monoclinic BiSb3Te6 [Cm, #8], two-dimensional crystal, thickness 1 layer by PBE+D3(BJ) -> conduction band minimum below the vacuum level 4.20 eV